DFT results

| Compound | System | Theory | Remark | Result |
|---|---|---|---|---|
| (101) surface of α-cristobalite SiO2 with 4.9 Q³ silanols/nm² | band of the antisymmetric C-H stretch of CH3 bonded to Si (6 modes per cell) at the reacting site before the step O-SiMe3* + AlMe3 → O-AlMe2* + SiMe4 (earlier: SiMe3(NMe2) binds at O-H and loses NMe2 as HNMe2), 1.6 nm² cell | r²SCAN+rVV10 | such values missed their lab check in r2SCAN+rVV10 | harmonic band position averaged over modes with intensities as weights 3094 cm⁻¹; ν_anh (Morse estimate) 2968 cm⁻¹; harmonic wavenumber with deuterium substituted for hydrogen 2288 cm⁻¹ |
| SiCl2 on clean monoclinic ZrO2(-111) | coverage 0.75 per nm², intact | r²SCAN+rVV10 | - | shortest Cl-Zr bond length between adsorbate and surface 2.67 Å; shortest Si-O bond length between adsorbate and surface 1.66 Å; largest Si-Cl bond length change, adsorbed minus free molecule 0.335 Å |
| bare monoclinic HfO2(001) | surface Hf atom (bonded to 4 O, and to 2 Cl of the adsorbate; 0.8 Å below the adsorbate-free surface's top heavy atom) beside intact adsorbed ZrCl4, coverage 0.95 per nm² | HSE06 ΔSCF on r²SCAN+rVV10 geometries | its lab check passed, but had no case like this; the surface is metastable, as it has a lower form; partly dissociated, with a bond stretched by over 18%; its calibration, in a metal, may not carry over; a bond of the surface opens; less sure for a transition metal in a compound | Hf 4f7/2 binding energy (referenced to the vacuum level of the adsorbate-free surface, calibrated to one measured line) 22.41 eV |
| Si | substitutional Sb complexed with a Si self-interstitial, net spin 0 μB at charge +1 and 1 μB at charge 0, in a metastable form at charge +1 | r2SCAN | it has rearranged away from the named sites; one charge would lose its carrier to a band; such values missed their lab check | ΔE_rel at q = +1, initial geometry q = 0 0.03 eV; HR factor, q = +1, starting at the q = 0 geometry 2.5; effective harmonic phonon energy of the q = +1 potential energy curve in the +1/0 configuration coordinate diagram 13 meV; ΔE_rel at q = 0, initial geometry q = +1 0.04 eV; HR factor, q = 0, starting at the q = +1 geometry 2.6; effective harmonic phonon energy of the q = 0 potential energy curve in the +1/0 configuration coordinate diagram 14 meV |